DFT results

When transgranular (lattice) diffusion of H in fcc Cu is calculated with r2SCAN (remark: this method missed its lab check), the substitutional hydrogen energy relative to the most stable hydrogen state there is 0.96 eV and the ΔE(H_i) relative to the most stable H state there is 0.00 eV.
We ran r2SCAN on H diffusion along the Σ17 (530)[001] symmetric tilt grain boundary in bcc Mo (remark: this method missed its lab check) and found that its substitutional hydrogen energy relative to the most stable hydrogen state there is 1.29 eV and its ΔE(H_i) relative to the most stable H state there is 0.00 eV.